## CoNiSi$_4$ (#123)
PW91 results
N(E) within ~0.2 eV of E$_F$: 0.200 states/eV per atom

## NbMoSe$_4$ (#51), sheet, 2-layer stack
PBE+rVV10L results
N(E) within ~0.2 eV of E$_F$: 0.673 states/eV per atom